At the DFT-PBEsol level, alpha-Ti2Se shows a shear modulus of 80 GPa and a Young modulus of 202 GPa.

According to DFT-r2SCAN, BaPbO3 (Imma) has a shear modulus of 40 GPa and a Young modulus of 109 GPa.